Calculated properties

The Al interstitial (Al_{i}) in cubic In2O3 (charge state +3) was studied in DFT (PBEsol), where its Al–O interatomic distance (2 closest O neighbours) equals 1.75 Å, its longitudinal force constant ΦL(Al–O) for the 2 O atoms nearest to Al equals 16.6 eV/Å², its aluminum–oxygen separation for the 3rd to 4th closest neighbouring oxygen atoms equals 1.79 Å, its spring constant for stretching between aluminum and the 3rd to 4th closest oxygen atoms equals 12.7 eV/Å², its shortest Al–In interatomic distance equals 2.71 Å and its radial force constant of the shortest Al–In pair equals 6.1 eV/Å². Al incorporated on the Zr sublattice (Al_{Zr}) in monoclinic ZrO2 (charge state -1) was studied in r2SCAN meta-GGA, where its 7th shortest Al–O interatomic distance equals 2.83 Å and its spring constant along the line from aluminum to the 7th closest oxygen atom equals -1.6 eV/Å². Al incorporated on the Ga sublattice (Al_{Ga}) in beta-Ga2O3 (neutral defect on the tetrahedral Ga site) was studied in DFT (PBEsol), where its Al–O interatomic distance (3 closest O neighbours) equals 1.78 Å, its longitudinal force constant ΦL(Al–O) for the 3 O atoms nearest to Al equals 13.0 eV/Å², its 4th shortest Al–O interatomic distance equals 1.81 Å and its spring constant along the line from aluminum to the 4th closest oxygen atom equals 10.0 eV/Å². Within r2SCAN meta-GGA, Al on Zn's site in ZnInGaO4 [R3m] (ordered model, charge +1) is found to have an Al–O interatomic distance (3 closest O neighbours) of 1.81 Å, a longitudinal force constant ΦL(Al–O) for the 3 O atoms nearest to Al of 10.4 eV/Å², a 4th shortest Al–O interatomic distance of 1.82 Å, a spring constant along the line from aluminum to the 4th closest oxygen atom of 9.5 eV/Å², a 5th shortest Al–O interatomic distance of 2.47 Å and a spring constant along the line from aluminum to the 5th closest oxygen atom of -2.6 eV/Å². Within HSE06 hybrid DFT, Al incorporated on the Zn sublattice (Al_{Zn}) in wurtzite ZnO (charge state +1) is found to have an Al–O interatomic distance (4 closest O neighbours) of 1.80 Å and a longitudinal force constant ΦL(Al–O) for the 4 O atoms nearest to Al of 11.1 eV/Å². Al incorporated on the Sn sublattice (Al_{Sn}) in cassiterite (SnO2) (charge state -1) was studied in r2SCAN meta-GGA, where its Al–O interatomic distance (4 closest O neighbours) equals 1.96 Å, its longitudinal force constant ΦL(Al–O) for the 4 O atoms nearest to Al equals 2.1 eV/Å², its interatomic distance r between Al and its 5th–6th closest O atoms equals 1.98 Å and its Al–O stretching force constant for the 5th to 6th nearest O atoms equals 1.0 eV/Å².